DFT results

PBEsol run on tetragonal BaNb7O9 [P4/mmm], substitutional cadmium impurity at the niobium site (CdNb) (site 3 of 3), x_Cd = 7.14% finished: average DOS within approximately ±0.4 eV of the Fermi level = 0.310 states/eV per atom
WC run on CoAl7 [P2/m], Ge substituting for Al (site 2 of 5), 7.14% Ge finished: average DOS within approximately ±0.4 eV of the Fermi level = 0.441 states/eV per atom
MACE-MPA-0 (machine-learned potential) run on tetragonal HfSi4Ta4V [P4/m] finished: atomic volume = 15.4 Å^3/atom
rev-vdW-DF2 run on Bi2S2Se [Immm] (remark: doubtful: it includes the strain energy of another functional's geometry) finished: heat of formation = -0.37 eV/atom
HSE12+SOC run on monoclinic Ir5Mo [C2/m], (0 1 0) slab, film thickness 3.8 Å finished: computed bandgap = 0.00 eV
PBEsol run on Cu2HgSnSeS3 [Cm] finished: heat of formation = -0.33 eV/atom
HSE06 run on rhombohedral ordered Mg0.5Cd0.5S [R3m] finished: cell length a = 4.085 Å, cell parameter along the c axis = 40.00 Å, mass per unit volume = 3.461 g/cm^3, average nearest-neighbor distance ⟨d_NN⟩ = 2.483 Å, shortest nearest-neighbor distance = 2.447 Å
HSE06 run on trigonal CdCl6CrRb [P312], substitutional manganese impurity at the chromium site (MnCr), 1 out of 6 finished: computed width of the largest electronic gap close to E_F = 2.071 eV, computed energy gap between occupied and unoccupied states = 2.071 eV, net spin magnetisation per cell = 19 μ_B, maximum local spin moment = 3.858 μ_B